First-principles data

crystal  space group  system  theory  formation energy [eV atom⁻¹]
Au1 Nb1 Sb1 Te4  P2$_{1}$/c, #14  -  r2SCAN+rVV10  -0.26
Al1 Sc2  P6$_{3}$/mmc, #194  -  r2SCAN  -0.38
B2 Co4 Ir1 W1  P2$_{1}$/m, #11  -  r2SCAN  -0.12
As2 Hf1 Ni1  Pnma, #62  -  r2SCAN+rVV10  -0.68
Sb1 Te2 Tl1  R-3m, #166  -  r2SCAN+rVV10  -0.24
Br4 Cs2 N1 Ta1  P4mm, #99  -  HSEsol  -1.39
Ge2 Se5  P4$_{1}$2$_{1}$2, #92  -  r2SCAN+rVV10  -0.19
η-carbide Nb$_{4}$Ni$_{2}$C  -  -  r2SCAN  -0.40
Fe8 H6 O15  C2, #5  -  r2SCAN+U+rVV10  -1.48
BaGa5Si3  P1  -  r2SCAN  -0.24
Mg1 O4 Sn1 Zr1  P2$_{1}$/c, #14  -  r2SCAN+rVV10  -2.82
W3Ge  P42/nbc  no spin  r2SCAN  0.25